crystal	symmetry	system	method	remark	result
As3GeMg2PPb	P1	on the lattice of Mg2SnPbPAs3	r2SCAN meta-GGA	without LO-TO splitting	top zone-centre optical mode 326 1/cm
BeS2Zn	P-4m2	+1.5% biaxial strain in the (001) plane	r2SCAN meta-GGA	-	total energy per atom referenced to zero strain 2.823 meV/atom; mean biaxial stress (tension positive) 1.867 GPa